| Compound | Space group | System | Theory | Remark | Result | experiment |
|---|---|---|---|---|---|---|
| YScInN₃ | C2/m | - | DFT (r2SCAN) | - | lattice constant a 10.39 Å; lattice constant b 4.736 Å; lattice constant c 6.671 Å; density 6.200 g/cm³; mean distance to the nearest neighbour 2.286 Å; β of the conventional cell 108.5 ° | - |
| Hg₃Zn₃Ga₂ | Amm2 | - | MACE-MPA-0 (machine-learned potential) | without LO-TO splitting | highest zone-center phonon 138 cm-1 | - |
| Al2SeS | R3m | at 1.5 GPa | r2SCAN+rVV10 | - | hole mass (harmonic mean over directions) 0.498 m_e | - |
| LiAlS2 | P3m1 | +1.5% biaxial strain in the (0001) plane | DFT-PBEsol | without LO-TO splitting | highest zone-center phonon 553 cm-1 | - |
| MgSiO₃ ilmenite | - | at p = 2.5 GPa | HSE06@PBE | - | calculated band gap 8.30 eV | MgSiO3 (enstatite, Pbca) at ambient pressure: band gap 8.8 eV (300 K, normal-incidence specular reflectance) |
| rock-salt SiC | - | - | DFT-PBE | - | density of states within about 0.2 eV of the Fermi level 0.164 states/eV per atom; mean Fermi velocity 5.341 10⁵ m/s; energy relative to the P3m1 structure 741.2 meV/atom | - |
| Zn₅Se₂Te₃ | R3m | (101̄0) in-plane biaxial strain of +1% | DFT-PBE | - | hole mass (harmonic mean over directions) 0.181 m_e; energy relative to the unstrained cell 1.361 meV/atom; mean in-plane stress, positive in tension 0.875 GPa | - |
| Na₂LiFe₆F₁₈ | P321 | - | PBE+U | - | magnetic moment 0.11 μB/atom | - |
| WHfTe₄ | - | two-dimensional (2D) nanosheet, constrained to the WMoTe₄ lattice | DFT-PBE | - | mean distance to the nearest neighbour 2.778 Å; height between the outermost atoms 4.043 Å; mean distance from the Hf site to its 6 nearest neighbours 2.861 Å | - |
| TiPdSi₂ | Pmc2₁ | (100) in-plane biaxial strain of -0.5% | DFT-PBEsol | - | density of states within about 0.2 eV of the Fermi level 0.439 states/eV per atom; energy relative to the unstrained cell 0.489 meV/atom; mean in-plane stress, positive in tension -0.833 GPa | - |
| TaCr₃VN₅ | Cm | ε = +3.6% along [010], all other strain components zero | DFT-PBEsol | - | density of states within about 0.2 eV of the Fermi level 0.746 states/eV per atom; energy relative to the unstrained cell 20.81 meV/atom; uniaxial stress, positive in tension 20.86 GPa | - |
| In₆SbBi₅ | Pmm2 | - | DFT-PBE | - | volume 30.9 Å³/atom | - |
| Pd₅InAs | P4/mmm | (001) in-plane biaxial strain of +1% | DFT-PBE | - | calculated band gap 0.00 eV | - |
| LaYO₃ | P3m1 | (0001) in-plane biaxial strain of +3% | DFT-PBEsol | - | lowest optical phonon at the zone centre (negative if imaginary) 118.8 cm⁻¹; mean electronic relative permittivity 4.751; long-wavelength refractive index (mean over directions) 2.180; birefringence (extraordinary less ordinary index) -0.014 | - |
| ZrTi₃Si₄ | Pmm2 | - | PET-OMAD-S (machine-learned potential) | without LO-TO splitting | highest zone-center phonon 392 cm-1 | - |
| Si₂GeSn | R3m | [11̄00] axis strained uniaxially by +2.4% | DFT-PBEsol | - | lowest optical phonon at the zone centre (negative if imaginary) 57.69 cm⁻¹ | - |
| CaMgSi | Pnma | [001] axis strained uniaxially by +1.6% | DFT-PBE | without LO-TO splitting | highest zone-center phonon 284 cm-1 | - |
| TiTaSi2 | P-6m2 | +1.2% uniaxial strain along [001] | DFT-PBEsol | - | volume 15.2 Å³/atom | - |
| BiPd | P6₃/mmc | [11̄00] axis strained uniaxially by +1.6% | RPBE | - | density of states within about 0.2 eV of the Fermi level 0.484 states/eV per atom; mean Fermi velocity 8.484 10⁵ m/s | - |
| HgZnS₂ | P2 | [001] axis strained uniaxially by +1.2% | DFT-PBEsol | - | calculated band gap 0.32 eV | - |
| HfZr₂N₃ | P3̄m1 | (0001) in-plane biaxial strain of -1% | SevenNet-0 (machine-learned potential) | - | energy relative to the unstrained cell 2.540 meV/atom; mean in-plane stress, positive in tension -3.405 GPa | - |
| Hf2HF | P-4m2 | at 6 GPa | DFT (LDA) | - | density of states within about 0.2 eV of the Fermi level 0.483 states/eV per atom; mean Fermi velocity 3.560 10⁵ m/s | - |
| TiSiC₂ | R3m | - | optB88-vdW | - | calculated smallest direct gap 1.391 eV | - |
| TaSe₂ | - | two-dimensional (2D) nanosheet, constrained to the VSe₂ lattice | DFT-PBE | - | mean distance to the nearest neighbour 2.590 Å; height between the outermost atoms 3.452 Å; mean distance from the Ta site to its 6 nearest neighbours 2.590 Å | - |